DFT results

Formula  Case  Theory  Remark  Result
the reaction SiF3I* → SiF2I* + F* on Si-terminated C49-TiSi2(021) (axes a < c < b)  -  harmonic transition-state theory on rev-vdW-DF2  this method missed its lab check on barriers; a pose with a barely broken bond is lower; the path may rise further; only an estimate, as no saddle converged  common logarithm of the rate constant of the back reaction in s⁻¹ per site, at 300 °C and unit coverages 4.8
surface reaction O3_ads → O2_ads + O_ads on Ir(111) with 5.8 × 10¹⁴ cm⁻² of preadsorbed O  periodic surface cell of 1.03 square nanometres  harmonic transition-state theory on r2SCAN+rVV10//rev-vdW-DF2  the same calculation in rev-vdW-DF2 missed its lab check on clean surfaces' barriers; no saddle was found on the path  common logarithm of the rate constant of the back reaction in s⁻¹ per site, at 300 °C and unit coverages -2.7; log10 of the reactive sticking probability at 300 °C, assuming no blocking by the layer 0.0
dissociation of adsorbed SiCl3N(CH3)2 into adsorbed N(CH3)2 and SiCl3 on the Si-terminated (112) surface of tetragonal WSi2  -  harmonic transition-state theory on RPBE//rev-vdW-DF2  only an estimate, as no saddle converged  common logarithm of the rate constant of the back reaction in s⁻¹ per site, at 300 °C and unit coverages -11.7; log10 of the reaction probability per gas-surface collision at 300 °C -20.1
dissociation of adsorbed N2 into 2 N adatoms on the Al-terminated Al3Ta(110) surface  -  harmonic transition-state theory on RPBE//rev-vdW-DF2  -  common logarithm of the rate constant of the back reaction in s⁻¹ per site, at 300 °C and unit coverages -1.4; log10 of the reaction probability per gas-surface collision at 300 °C -11.7
SiBr2Cl2* dissociation to SiBr2Cl* + Cl* over the hexagonal MoSi2(10-11) surface with Si termination  -  harmonic transition-state theory on r2SCAN+rVV10//rev-vdW-DF2  the same calculation in rev-vdW-DF2 missed its lab check on barriers; the surface itself rearranges  common logarithm of the rate constant of the back reaction in s⁻¹ per site, at 300 °C and unit coverages -3.9
reaction MoCp2Cl* + Al(CH3)3Cl* → Mo(CH3)Cp2Cl* + Al(CH3)2Cl* on Mo(110)  -  harmonic transition-state theory on RPBE//rev-vdW-DF2  close to its periodic image, so may depend on the cell's size; the barrier may be far too high, as the path may not begin at the reactant's lowest pose; only an estimate, as no saddle converged  common logarithm of the rate constant of the back reaction in s⁻¹ per site, at 300 °C and unit coverages -14.2
reaction Ni(tmeda)Cl* + Al(CH3)3Cl* → Ni(tmeda)(CH3)Cl* + Al(CH3)2Cl* on Al/Ni-terminated NiAl(110)  tmeda: tetramethylethylenediamine  harmonic transition-state theory on optB88-vdW//rev-vdW-DF2  the same calculation in rev-vdW-DF2 missed its lab check on barriers; a bond is so stretched that an adsorbate may be little more than its pieces; the barrier may be far too high, as the path may not begin at the reactant's lowest pose; only an estimate, as no saddle converged; further bonds break past the saddle  common logarithm of the rate constant of the back reaction in s⁻¹ per site, at 300 °C and unit coverages -8.3
dissociation of adsorbed SiHI into adsorbed SiI and an adsorbed H atom on Ni-terminated δ-Ni2Si(100) (axes b < a < c)  -  harmonic transition-state theory on optB88-vdW//rev-vdW-DF2  the same calculation in rev-vdW-DF2 missed its lab check on barriers; a bond is so stretched that an adsorbate may be little more than its pieces  common logarithm of the rate constant of the back reaction in s⁻¹ per site, at 300 °C and unit coverages 12.6